Computed values

When AuPtTe₂ (#160) is calculated with r²SCAN+D4, the crystallographic density D_x is 11.39 g cm⁻³, the energy above the convex hull of competing phases is 140 meV/atom and the density of states at the Fermi energy is 0.41 per eV per atom. We ran r²SCAN+U with the gap of HSE06, with independent particles on FeRh15O24 (P1) and found that its extinction coefficient κ of the film at a wavelength of 365 nm is 1.84 and its film refractive index at 365 nm is 4.19. We ran r2SCAN meta-GGA on the (101̄7) face of Sc₉ZnN₁₀ (#160) and found that its E_surf is 2.46 J/m². We ran HSE06 hybrid DFT on ordered CdSe₀.₇₅S₀.₂₅ (#121) and found that its theoretical direct gap E_g^dir is 1.61 eV. We ran r2SCAN meta-GGA on scandium zirconate (Sc₄Zr₃O₁₂) (#2) (temperature: 300) and found that its lattice thermal conductivity κ_L in the c direction at 300 K from the phonon BTE with the r2SCAN functional is 3.80 W/(m·K). When Ba6Ni5O15 (R32) (temperature: 300) is calculated with HSE06 hybrid DFT, the 4ph share of the total scattering rate of heat-carrying phonons at 300 K (HSE06 phonon BTE) is 6.6 % and the phonon MFP at 50% of cumulative κ_L at 300 K from the HSE06 Boltzmann transport equation is 23.1 nm. When the (110) face of HfBaTe₃ (#62) is calculated with r2SCAN meta-GGA, the E_surf is 0.39 J/m². When NbSbO₅ (#9) (temperature: 300) is calculated with HSE06 hybrid DFT, the maximum directional lattice thermal conductivity κ_lat at T = 300 K (BTE with HSE06 force constants) is 17.43 W/(m·K), the HSE06-BTE average κ_lat at 300 K with no isotope scattering is 13.53 W/(m·K), the 4ph share of the total scattering rate of heat-carrying phonons at 300 K (HSE06 phonon BTE) is 3.0 %, the phonon MFP at 50% of cumulative κ_L at 300 K from the HSE06 Boltzmann transport equation is 75.0 nm, the 300 K lattice thermal conductivity (LTC) along a from the Peierls–Boltzmann equation using HSE06 is 9.86 W/(m·K) and the κ_lat along the b axis at 300 K from the phonon Boltzmann equation in HSE06 is 14.27 W/(m·K). When the (0001) face of Be₂BO₃F (#155) (different surface termination) is calculated with r2SCAN meta-GGA (remark: may be polar), the E_surf is 2.05 J/m². We ran r2SCAN meta-GGA on AlGaMgO₄ (#91) and found that its volume is 9.6 A^3/atom. When Mg2NiAl3 (P63/mmc) is calculated with GGA-PBEsol, the crystallographic density D_x is 3.23 g cm⁻³, the energy above the convex hull of competing phases is 40 meV/atom and the density of states at the Fermi energy is 0.32 per eV per atom. We ran r²SCAN+rVV10 on NdSr₂O₃ (#71) (remark: 4f moments left out) and found that its magnetization M is 0.00 μB per atom. We ran r2SCAN meta-GGA on Mg₆LuKS₈ (#166) and found that its largest eigenvalue of κ_lat (r2SCAN, phonon BTE, T = 300 K) is 13.15 W/(m·K). When gadolinium metaborate (GdB₃O₆) (#2) is calculated with HSE06 hybrid DFT (remark: the magnetic order is undecided), the highest magnetic moment on any atom is 6.87 Bohr magnetons, the saturation magnetization is 0.00 T and the magnetic energy difference ΔE = E_other − E_FM (lowest-energy other order) is -1 meV per magnetic atom. When RuAs₄ (#2) is calculated with r²SCAN+rVV10, the enthalpy of formation is -0.25 eV/atom. When TlPbBi2NiNb3O13 (P1) is calculated with r2SCAN meta-GGA, the shear modulus G is 49 GPa and the Young's modulus (Y) is 126 GPa. When SrBaSi (#216) is calculated with r²SCAN+rVV10, the magnetization M is 0.00 μB per atom. When AgZr₃ (#194) is calculated with r²SCAN+rVV10 (remark: the magnetic order is undecided), the magnetization M is 0.30 μB per atom. When Mg₂GeS₄ (#74) is calculated with r²SCAN+rVV10, averaged at 300 K, the average hole effective mass is 1.09 m_e. When GdTiMoO6 (Pna21) is calculated with r²SCAN+U (remark: the magnetic order is undecided), the highest magnetic moment on any atom is 6.87 Bohr magnetons, the saturation magnetization is 0.00 T and the magnetic energy difference ΔE = E_other − E_FM (lowest-energy other order) is -2 meV per magnetic atom. We ran r2SCAN meta-GGA on the (101) face of TiCuGd₂O₆ (#11) and found that its E_surf is 1.30 J/m². We ran r²SCAN+rVV10 on Be₁₁SrAs₂P₆ (#119) and found that its crystallographic density D_x is 3.02 g cm⁻³, its energy above the convex hull of competing phases is 15 meV/atom and its E_coh is 4.03 eV/atom. When Re₂BiO₆ (#15) is calculated with r²SCAN, intrinsic part, bands filled at 300 K, the spin Hall conductivity (r2SCAN) is -19 ħ/e S/cm and the r2SCAN spin Hall conductivity with spin polarization parallel to the spin current is 241 ħ/e S/cm. We ran GGA-PBEsol on Ga₂HfMg (#123) and found that its magnetization M is 0.00 μB per atom. When TiCu3Si2 (P4/nmm) is calculated with r2SCAN meta-GGA, the enthalpy of formation is -0.28 eV/atom. We ran HSE06 hybrid DFT on Ba4Zn4Sn19 (I-43m) and found that its theoretical VBM–CBM gap is 0.39 eV. We ran r²SCAN+rVV10 on LiWN2 (P63/mmc) and found that its enthalpy of formation is -0.74 eV/atom. When ZrRbCsTe₃ (#57) is calculated with r2SCAN meta-GGA, the crystallographic density D_x is 4.32 g cm⁻³, the energy above the convex hull of competing phases is 7 meV/atom and the E_coh is 3.58 eV/atom. When LaThBiTe (P4/nmm) is calculated with r2SCAN meta-GGA, the enthalpy of formation is -1.16 eV/atom. We ran HSEsol on Au₂LuTlBr₆ (#1) (remark: without LO-TO splitting) and found that its highest optical phonon frequency at Γ is 244 1/cm. We ran r²SCAN+U, with independent particles on PtCuO₂ (#47) and found that its extinction coefficient κ of the film at a wavelength of 365 nm is 0.48 and its film refractive index at 365 nm is 2.07. In experiments on Al2SiO5 (P-1), the band gap is 9.4 eV (kyanite, 300 K, normal-incidence specular reflectance). When kyanite (Al₂SiO₅) is calculated with GW (G₀W₀@r²SCAN), the theoretical VBM–CBM gap is 9.33 eV.